Computed values

1. gaseous BMe2(NEt2), name: (diethylamino)dimethylborane: G0W0@ωB97X-D3(BJ)//ωB97X-D3(BJ) (remark: not checked against measurements) binding energy of occupied level 15 (counted from the highest, with levels of like energy grouped) 20.8 eV, binding energy of occupied level 16 (counted from the highest, with levels of like energy grouped) 21.7 eV, binding energy of occupied level 17 (counted from the highest, with levels of like energy grouped) 22.4 eV, binding energy of occupied level 18 (counted from the highest, with levels of like energy grouped) 23.3 eV, binding energy of occupied level 19 (counted from the highest, with levels of like energy grouped) 24.4 eV, binding energy of occupied level 20 (counted from the highest, with levels of like energy grouped) 28.0 eV